When CsO8 [C2/m, no. 12] is calculated with DFT (r2SCAN), the unscreened plasma frequency is 0.73 eV, the rms band velocity at the Fermi level is 0.90 ×10⁵ m/s, the ρ_0λ product is 87.2 ×10⁻¹⁶ Ω m², the smallest principal plasma frequency is 0.18 eV, the maximum Drude plasma frequency is 1.24 eV and the product of resistivity and electron mean free path along the most favourable axis is 30.9 ×10⁻¹⁶ Ω m².

We ran DFT (r2SCAN) on Cu3SbS2 [C2/m, no. 12] and found that its mean atomic volume is 19 Å3/atom.

When Pd8In2Ge (palladium indium germanide) [Immm, no. 71] is calculated with DFT (r2SCAN), the reflectivity at 450 nm is 54 %, the reflectivity at 550 nm is 60 %, the reflectivity at 633 nm is 63 % and the reflectivity at 650 nm is 64 %.

We ran r2SCAN+rVV10 on Cs4AtBr3 [Cmmm, no. 65] and found that its ⟨q_Bader⟩(Cs) is 0.82 e, its ⟨q_Bader⟩(At) is -0.77 e and its ⟨q_Bader⟩(Br) is -0.84 e.

We ran DFT (r2SCAN) on intermetallic BaSr4In [P4/mmm, no. 123] and found that its unscreened plasma frequency is 2.19 eV, its rms band velocity at the Fermi level is 4.70 ×10⁵ m/s, its ρ_0λ product is 58.0 ×10⁻¹⁶ Ω m², its smallest principal plasma frequency is 0.42 eV, its maximum Drude plasma frequency is 2.66 eV and its product of resistivity and electron mean free path along the most favourable axis is 40.1 ×10⁻¹⁶ Ω m².

When W2Cr3B4 [P21/c] is calculated with DFT (r2SCAN), the bulk resistivity times mean free path along the axis where the product is largest is 20.4 ×10⁻¹⁶ Ω m².

When AgCrTiS4 (silver chromium titanium sulfide) [P2/m, no. 10] is calculated with DFT (r2SCAN), the zz component of the Ti electric-field-gradient tensor in its principal axis system is -0.94 ×10²¹ V/m², the (V_xx − V_yy)/V_zz at the Ti site is 0.25, the unsigned quadrupole coupling constant (QCC) of Ti is 5.59 MHz and the position of the highest-frequency peak in the titanium NQR spectrum is 1.19 MHz.

We ran DFT (r2SCAN) on Ni3S (nickel sulfide) [C2, no. 5] and found that its average volume of nickel atoms by Bader partitioning is 10.9 Å^3 and its average volume of sulfur atoms by Bader partitioning is 14.1 Å^3.